DFT results

Within r2SCAN molecular dynamics, a primary knock-on antimony atom in Sb2Te3 (antimony tritelluride) (tetradymite, 6 × Te coordination, 140-atom box at 0 K, r2SCAN+rVV10 equilibrium lattice, recoil about 3° off [0001] and 53° off a bond, impact parameter 2.2 Å to the Te atom 4.8 Å downstream) (remark: not checked against measurements) is found to have a stored energy of the relaxed damage for a recoil energy of 4.38 eV of 1.10 eV, a stored energy of the relaxed damage for a recoil energy of 4.8 eV of 1.10 eV, a stored energy of the relaxed damage for a recoil energy of 5.76 eV of 1.10 eV and a stored energy of the relaxed damage for a recoil energy of 6.91 eV of 1.10 eV.
Within r2SCAN ΔSCF, Si-site Al complexed with a native C interstitial in 4H-carborundum (4H polytype, charge +1, on the Si site with 4 C at 1.89 to 1.90 Å and the C site with 4 Si at 1.89 Å, atom: C with 1 C at 1.25 Å, 1 Si at 1.81 Å and 1 Al at 2.04 Å, part of the defect) (remark: such values missed their lab check; less sure, as charge may have moved towards the hole) is found to have a ΔEB(C 1s) relative to the perfect-crystal C site average of 1.88 eV and a final-state term of the C 1s CLS (referenced to the mean of all C sites in the defect-free bulk) of -0.46 eV.